{"compound": "Co3Ge2S2", "space_group": "R-3m", "system": "-2.4% strain applied along the [0001] axis", "method": "PET-OMat-S (machine-learned potential)", "energy difference ΔE with respect to the unstrained lattice [meV per atom]": 4.773, "σ_uniaxial (tensile > 0) [GPa]": -4.655}